[LAK] bct Sn [I4/mmm, #139], -2.4% biaxial strain in the (110) plane: average DOS within approximately ±0.2 eV of the Fermi level = 0.537 states/eV per atom, mean Fermi velocity ⟨v_F⟩ = 15.20 10⁵ m/s, mean biaxial stress (tension positive) = -0.694 GPa
[DFT-PBE] Ti2NbCN2 [Imm2]: average DOS within approximately ±0.2 eV of the Fermi level = 0.379 states/eV per atom
[DFT-r2SCAN] η2-AlCu, +2% biaxial strain in the (001) plane: average DOS within approximately ±0.2 eV of the Fermi level = 0.194 states/eV per atom, E_strain = 7.566 meV per atom, mean biaxial stress (tension positive) = 4.539 GPa
[DFT-PBE] CrZr3N4 [R-3m] (remark: doubtful): average DOS within approximately ±0.2 eV of the Fermi level = 0.295 states/eV per atom
[revPBE] Zr2Ta3 [R-3m, #166]: average DOS within approximately ±0.2 eV of the Fermi level = 1.629 states/eV per atom
[DFT-r2SCAN] NbP [P6_3/mmc, #194], started as NiAs type: average DOS within approximately ±0.2 eV of the Fermi level = 0.411 states/eV per atom
[DFT-PBE] Ta4VC5 [I4/mmm, #139], +1% uniaxial strain along [100]: average DOS within approximately ±0.2 eV of the Fermi level = 0.423 states/eV per atom, E_strain = 1.604 meV per atom, applied uniaxial stress (σ > 0 for tension) = 4.884 GPa
[WC] T′-La2CuO4 [I4/mmm] (remark: doubtful): average DOS within approximately ±0.2 eV of the Fermi level = 0.171 states/eV per atom